Calculated properties

crystal & space group & system & theory & remark & result \\
\hline
YLa2Ag & I-4m2, #119 & - & HISS & - & computed band gap 0.0 eV \\
AuKC2 & P4_2/mmc, #131 & -1.2% biaxial strain in the (001) plane & r²SCAN & - & strain normal to the (001) plane 0.860 % \\
Mg4ZnS3Se2 & R3m & -1% biaxial strain in the (0001) plane & LDA+U & - & energy relative to the unstrained cell 1.573 meV/atom; mean in-plane stress, positive in tension -1.103 GPa \\
W3Ta5 & Cmmm, #65 & - & GGA-PBEsol & - & resistivity at 300 K 10 μΩ cm \\
TlFe6Ge & P4/mmm, #123 & - & GGA-PBEsol & - & transverse speed of sound in a polycrystal 2.562 km/s; elastic Debye temperature 368.5 K \\
ZnGaScO4 & R3m, #160 & - & SevenNet-0+D3(BJ) (machine-learned potential) & - & volume 11 Å³/atom \\
PtLaP & P-6m2, #187 & - & HSE & - & computed band gap 0.0 eV \\
ordered Si0.5Ge0.375Sn0.125 & Cm, #8 & -3% biaxial strain in the (001) plane & HSE & doubtful & computed band gap 0.3 eV \\
Cs6OTe2 & Fm-3m, #225 & - & GGA-PBEsol & - & hole mass (harmonic mean over directions) 0.523 m_e; shear modulus (Hill average) 8.79 GPa; Young's modulus (Hill average) 21.61 GPa; elastic constant C11 24.43 GPa; elastic constant C12 7.76 GPa \\
HfCs2Se3 & Cmcm, #63 & - & HSE & - & computed band gap 2.5 eV \\
MgIr2Ga & P4/mmm & - & SCAN+rVV10 & - & volume 14 Å³/atom \\
HfMg5 & Cmmm & - & GGA-PBEsol & - & formation energy 0.1 eV/atom \\
PbCaTe2 & R-3m, #166 & - & GGA-PBEsol & - & bulk modulus 42 GPa \\
Bi2Sb4O8S & P-1 & - & r²SCAN & - & transverse speed of sound in a polycrystal 1.590 km/s; elastic Debye temperature 194.9 K \\
tetragonal LaVO4 & I41/amd & - & revTPSS & doubtful: it includes the strain energy of another functional's geometry & formation energy -2.9 eV/atom \\
TiTlLiF6 & P312, #149 & - & PBEsol+SOC & - & computed band gap 3.5 eV \\
HfSSe & P3m1, #156 & -4.5% biaxial strain in the (0001) plane & AK13 & - & computed smallest direct gap 1.744 eV \\
Au2KRbC4 & P-4m2, #115 & - & SevenNet-0 (machine-learned potential) & - & volume 27 Å³/atom \\
Mg2Al & P63/mmc & - & GGA-PBEsol & - & volume 20 Å³/atom \\
MoFr2OBr5 & I4mm, #107 & on the lattice of Fr2MoOCl5 & TPSS & - & magnetic moment 0.1 μB/atom \\
HfSnO4 & Cmmm & - & r²SCAN & - & lattice constant a 6.769 Å; lattice constant b 6.819 Å; lattice constant c 3.198 Å; density 8.128 g/cm³; mean distance to the nearest neighbour 2.071 Å; shortest distance from Sn to its first shell of neighbours 2.066 Å \\
ScAu5 & P-62m & - & GGA-PBEsol & - & formation energy -0.4 eV/atom \\
Zr2TaSiC4 & P3m1 & -1.5% biaxial strain in the (11-20) plane & MACE-MPA-0 (machine-learned potential) & - & energy relative to the unstrained cell 3.636 meV/atom; mean in-plane stress, positive in tension -2.424 GPa \\
Pd2YBaP2 & P-3m1, #164 & - & r²SCAN & - & resistivity from phonons at 300 K (in the basal plane) 14.27 μΩ cm; resistivity from phonons at 300 K (along c) 1025 μΩ cm; electron-phonon coupling constant λ 0.269; electrons' mean free path at 300 K 12.88 nm \\
V2Ta2CN3 & P3m1, #156 & - & SCAN & - & density of states within about 0.2 eV of the Fermi level 0.407 states/eV per atom \\
ScLaSi & I4/mmm, #139 & - & GGA-PBEsol & without LO-TO splitting & highest zone-center phonon 264 cm-1 \\
CdLiSb & P6_3mc, #186 & - & TASK & - & electron effective mass 0.07 m_e \\
CsClI6 & R-3m, #166 & - & r²SCAN & - & hole mass (harmonic mean over directions) 1.632 m_e; shear modulus (Hill average) 3.20 GPa; Young's modulus (Hill average) 8.53 GPa; Poisson's ratio (Hill average) 0.334; longitudinal speed of sound in a polycrystal 1.785 km/s \\
KRbBi2S4 & C2 & - & GGA-PBEsol & without LO-TO splitting & highest zone-center phonon 279 cm-1 \\
Zn2AuTa & Fm-3m, #225 & - & vdW-DF-cx & - & volume 15 Å³/atom \\
Pt3Ta & Pm-3m, #221 & - & HSE12 & - & lowest optical phonon at the zone centre (negative if imaginary) 102.5 cm⁻¹ \\
VSr3O4 & P2/c, #13 & - & PBEsol+DMFT & - & computed band gap 3.2 eV \\